Simulation summary

## CdCuAgSiTe4(101) (space group I-4), top layer half a layer of Cd, then Te, from the bulk band edges
hybrid DFT (HSE06) results
electron affinity χ: 4.2 eV

## spinel Cr2MgS4(100), top layer half a layer of Mg, then 2 S, from the bulk band edges
DFT (r2SCAN) results
electron affinity χ: 4.4 eV

## NbOI2(401) (space group C2), top layer I, then I, NbO, I and NbO, from the bulk band edges
r2SCAN+rVV10 results
electron affinity χ: 4.7 eV

## X1-La2SiO5(102), top layer 2 O, then O, from the bulk band edges
DFT (r2SCAN) results
electron affinity χ: 1.3 eV